{"formula": "PdAuIn2", "sg": "P-3m1", "case": "ε_biax = -3% in the (0001) plane", "xc": "DFT-PBEsol", "mean atomic volume [Å^3/atom]": 20.3}
{"formula": "WRu5Si4", "sg": "P4/mmm", "xc": "AM05", "mean atomic volume [Å^3/atom]": 12.6}
{"formula": "Ta2CoNi3", "sg": "R-3m", "xc": "mBEEF", "mean atomic volume [Å^3/atom]": 12.3}
{"formula": "Sc3Ru2Cd", "sg": "P4/mmm", "xc": "hybrid DFT (HSE06)", "mean atomic volume [Å^3/atom]": 18.4}
{"formula": "PbSb2S4", "sg": "R-3m", "xc": "DFT (LDA)", "mean atomic volume [Å^3/atom]": 23.5}
{"formula": "Cd4S3Te", "sg": "Amm2", "xc": "optB86b-vdW", "mean atomic volume [Å^3/atom]": 27.7}
{"formula": "WRuIrCo", "sg": "Pmmm", "xc": "DFT (r2SCAN)", "mean atomic volume [Å^3/atom]": 13.4}
{"formula": "Ti8PbGe3", "sg": "Imm2", "case": "at 7.5 GPa", "xc": "DFT-PBEsol", "mean atomic volume [Å^3/atom]": 15.3}
{"formula": "GeSn2S5Se", "sg": "P3m1", "xc": "HSE06+D3(BJ)", "mean atomic volume [Å^3/atom]": 21.2}
{"formula": "Ti3Mn2Pd", "sg": "P4/mmm", "xc": "SevenNet-0 (machine-learned potential)", "mean atomic volume [Å^3/atom]": 14.0}
{"formula": "LaMoNAs", "sg": "P4/nmm", "xc": "PET-OMat-S (machine-learned potential)", "mean atomic volume [Å^3/atom]": 17.9}
{"formula": "ScAuO2", "sg": "R-3m", "case": "ε_biax = +1% in the (0001) plane", "xc": "SCAN+rVV10", "mean atomic volume [Å^3/atom]": 13.9}
{"formula": "MgTiRhTl", "sg": "F-43m", "xc": "optB88-vdW", "mean atomic volume [Å^3/atom]": 17.5}
{"formula": "AgAuS", "sg": "P21/m", "case": "ε_biax = +1% in the (100) plane", "xc": "r2SCAN+D3(BJ)", "mean atomic volume [Å^3/atom]": 22.0}
{"formula": "Mg3VO4", "sg": "P2/c", "xc": "HISS", "mean atomic volume [Å^3/atom]": 9.4}
{"formula": "Sn2SiGe3", "sg": "P3m1", "xc": "PET-OMat-S (machine-learned potential)", "mean atomic volume [Å^3/atom]": 27.3}